DFT results

NbWSSe3 in Pmn21, sheet, 2 layers
functional: r2SCAN+D3(BJ)
cleavage energy: 0.50 J/m²

orthorhombic Au$_{2}$ZnAl$_{2}$(010) in Pmmn, 8.7 Å thick
functional: HSE06
remark: doubtful: it includes the strain energy of another functional's geometry
surface energy: 1.06 J/m²

orthorhombic MoO$_{3}$ (molybdic oxide) in Pnna, neutral F interstitial defect ($\mathrm{F_{i}}$), supercell of 32 atoms
functional: HSE06
calculated widest gap near the Fermi level: 2.267 eV
calculated gap between filled and empty levels: 0.000 eV
measured: undoped MoO3 (α, orthorhombic, Pnma): optical gap 3.1 eV (powder, 298 K, approximate, UV-Vis diffuse reflectance)

Pt2ZnGa2 in P4/mbm
functional: r2SCAN
volume: 15.6 Å³ per atom

Mg12Zn2InGa3 in P-6
functional: PBEsol
volume: 19.8 Å³ per atom

UOS in P4/nmm, (100) surface, 3.7 Å film
functional: r2SCAN
largest spin moment on one atom: 2.044 μB

Pd2Cu in I4/mmm, (101) surface, 13.2 Å film
functional: HISS
work function: 4.87 eV

trigonal Y$_{2}$C (diyttrium carbide) in P$\bar{3}$m1, (11$\bar{2}$0) surface plane, 7.1 Å thick
functional: HSE06
remark: doubtful: it includes the strain energy of another functional's geometry
surface energy: 1.15 J/m²